When gaseous Co(SiCl3)Cl is calculated with PBE0-D3(BJ)//ωB97X-D3(BJ) (remark: a ground state's spin is unsure), the energy of the doublet relative to the quartet is 33.9 kJ/mol. When gaseous Co(Si(OH)3)Cp is calculated with ωB97M-V//ωB97X-D3(BJ) (remark: a ground state's spin is unsure), the energy of the doublet relative to the quartet is 28.3 kJ/mol. When gaseous RhCl3F3 is calculated with PW6B95-D3(BJ)//ωB97X-D3(BJ) (remark: the doublet is spin-contaminated, so the true gap may be twice this; a ground state's spin is unsure; a species has a lower, rearranged form), the energy of the doublet relative to the quartet is -0.1 kJ/mol. We ran r2SCAN-D4//ωB97X-D3(BJ) on gaseous Ir(CH3C(O)O)F5 (remark: the doublet is spin-contaminated, so the true gap may be twice this; strong spin-orbit coupling is left out) and found that its energy of the doublet relative to the quartet is 17.1 kJ/mol.